Simulation summary

AlMe2(OiPr) adsorbed on fluorinated α-Al2O3(0001), with 15.3 bridging F per nm², coverage 0.73 per nm², intact | RPBE-D3//r2SCAN+rVV10 (remark: not checked against measurements; counts from the monomer, though the vapour can be largely dimers) | E_ads (negative for stable adsorption) -0.47 eV
Ta((CH3)3CN)(N(CH3)2)3 adsorbed on Al-terminated Al3Ta(110) | r2SCAN+rVV10//rev-vdW-DF2 (remark: the same calculation in rev-vdW-DF2 missed its lab check) | adsorption energy (negative values indicate binding) -2.80 eV | formation energy (reference phases: Ta(s), CH4(g), NH3(g), H2(g)) 6.07 eV